Ba2CaMoO6 (space group Fm-3m) by DFT-r2SCAN → net magnetic moment 0.00 μB/atom